| Formula | Symmetry | Method | Remark | Hole effective mass (harmonic mean over directions) [m₀] |
|---|---|---|---|---|
| CuGa3P2Se2 | P-4m2 | HLE17 | - | 0.383 |
| half-Heusler TiIrSb | - | LDA | - | 0.580 |
| KScGeBr3Cl3 | P1 | PBEsol | doubtful | 2.631 |
| PbBiF5 | C2/c | PBEsol | doubtful | 0.599 |
| BiNO2F6 | Cmmm | PBEsol+D3(BJ) | doubtful: it relaxed to a cell whose proportions differ from the given one's by over 8% | 3.784 |
| Sr4BiTe2Br | I4/mmm | r2SCAN | - | 0.457 |
| Hf2NbV5S12 | P1 | r²SCAN-L | doubtful | 3.953 |
| Mg2NBr | R3m | r2SCAN | - | 0.796 |